Na3Ba2SrAsSb2 [Amm2] by PBE0 => computed E_g 2.05 eV
orthorhombic Sc3CoGaAl2SnGe [Ima2] by PET-OMat-S (machine-learned potential) => formation energy -0.64 eV per atom
Ta12RhAuSb2 [Pmm2], +1.6% biaxial strain in the (001) plane, other dimensions held by HSE06 => computed E_g 0.00 eV
tetragonal RbNa2ReO4 [I-4] by r2SCAN => computed E_g 2.17 eV
Y4PdPtN4 [Cmmm] by PET-OMat-S (machine-learned potential) => bulk modulus B 145 GPa
TiNb2Ru4Al [R3m], R3m order with 25% unlike pairs by SG4 (remark: doubtful: it includes the strain energy of another functional's geometry) => energy per atom referenced to the R-3m-ordered phase with 100% unlike pairs 9.668 meV/atom
ZrNbP2 [P-6m2], at 5 GPa by TPSS => electronic density of states near the Fermi level (within about 0.2 eV) 0.623 states/eV per atom, Fermi-surface average of v_F 3.641 10⁵ m/s
Co5Pd2 [Immm], spins ferromagnetic by GAM => electronic density of states near the Fermi level (within about 0.4 eV) 1.020 states/eV per atom, spin polarization near the Fermi level -74.62 %, highest spin moment of any atom 1.944 μB
alpha-CaF2, under uniaxial strain of +1% in the [111] direction by HSE06 => cell parameter a 5.474 Å, D_calc 3.161 g/cm³, avg. NN distance r_NN 2.365 Å, minimum first-shell distance around Ca 2.365 Å, distance from Ca to its farthest first-shell neighbor 2.387 Å, strain averaged over the two transverse directions -0.322 %; vs measured: unstrained CaF2 (fcc, Fm-3m): density = 3.181 g/cm³; unstrained CaF2 (fluorite, Fm-3m): a = 5.463 Å
hexagonal ZrHfCrC [P-6m2] by SevenNet-l3i5 (machine-learned potential) => bulk modulus B 137 GPa
Nb2Fe3Mo [R-3m] by r2SCAN => formation energy 0.22 eV per atom
monoclinic Mg5ZnS4TeSe [Pm] by PET-MAD-S 1.6 (machine-learned potential) => polycrystalline shear modulus in the Voigt-Reuss-Hill approximation 20.92 GPa, Young's modulus (Voigt–Reuss–Hill average) 55.57 GPa, isotropic Poisson ratio (VRH) 0.328, longitudinal sound velocity v_l (polycrystalline) 5.243 km s⁻¹, polycrystalline transverse sound velocity 2.651 km s⁻¹, θ_D from elastic constants 305.7 K
Sn2GeSe6, sheet, -0.5% biaxial strain in its plane by r2SCAN => E_strain 0.646 meV/atom, average in-plane stress (tensile positive) -0.463 N/m
tetragonal PtPd2Tl [P4/mmm] by PBEsol+DMFT => largest paramagnetic-state d-shell local moment at long times 0.039 μB, largest instantaneous d-shell moment m_inst 0.713 μB, quasiparticle mass enhancement 1.036
BeCd3SeTe3 [Cm] by PET-OMAD-S+D3(BJ) (machine-learned potential) => volume 28.2 Å3/atom
orthorhombic Rh5Ag [Cmmm] by SevenNet-0 (machine-learned potential) => volume 14.7 Å3/atom
tetragonal HfZrC2 [P4/mmm] by PBEsol (remark: without LO-TO splitting) => maximum zone-center phonon frequency (no LO-TO splitting) 563 cm-1
orthorhombic Ba3ZrTi2O9 [Amm2] by HSE06 => computed E_g 3.51 eV
triclinic C6H12N2PdS4 [P-1], -2% equibiaxial strain in (100) by r2SCAN+rVV10 => hole effective mass m_h* harmonically averaged over directions 2.405 m0, E_strain 0.625 meV/atom, mean in-plane stress (negative in compression) -0.426 GPa
Hf2MoWO10 [Pm] by r2SCAN => computed E_g 1.23 eV
tetragonal CuAgCrO4 [I-4] by PET-MAD-S 1.6 (machine-learned potential) => lowest zone-center optical phonon frequency (negative if imaginary) 65.24 cm-1
rhombohedral VSn2S6 [R-3], in the NbSn2S6 lattice by HSE06 => electronic density of states near the Fermi level (within about 0.2 eV) 0.268 states/eV per atom
hexagonal Ni2In by PBEsol+DMFT => largest paramagnetic-state d-shell local moment at long times 0.137 μB, largest instantaneous d-shell moment m_inst 1.001 μB, quasiparticle mass enhancement 1.505
cubic NaLuCo4O8 [F-43m] by CHGNet 0.3.0 (machine-learned potential) => longitudinal sound velocity v_l (polycrystalline) 5.078 km s⁻¹, polycrystalline transverse sound velocity 2.102 km s⁻¹, θ_D from elastic constants 320.6 K
rhombohedral C5N4 [R3c], +3% biaxial (11-20) strain at constant perpendicular cell length by HSE06+D3 => computed minimum vertical band gap 7.744 eV, median optical transition energy E_med 10.38 eV, E_strain 0.520 meV/atom, mean in-plane stress (negative in compression) 0.437 GPa
NiAs-type ScTe, uniaxially strained by -2.4% along [11-20], zero transverse strain by HSE06 (remark: doubtful) => Fermi-surface average of v_F 5.121 10⁵ m/s
PdNi2Si4 [R-3m] by MACE-MPA-0 (machine-learned potential) => volume 13.9 Å3/atom
ScNb2Al4 [I4/mmm] by PET-OMat-S (machine-learned potential) => formation energy -0.38 eV per atom
tetragonal Sn2TiO4 [P4_2/mbc] by MACE-MPA-0 (machine-learned potential) => volume 15.7 Å3/atom
orthorhombic Ag5Pd3Al [Imm2], -2.4% equibiaxial strain in (010) by EAM (force field) => volume 15.7 Å3/atom
WMo2S2Se2Te2 [P3m1], -3% biaxial strain in the (0001) plane, other dimensions held by PBEsol (remark: doubtful: the gap is so narrow that the bands may be crossed or inverted) => computed E_g 0.03 eV
orthorhombic CaAgSb [Pnma], +1.5% equibiaxial strain in (001) by r2SCAN+D4+SOC => E_strain 3.033 meV/atom, mean in-plane stress (negative in compression) 1.261 GPa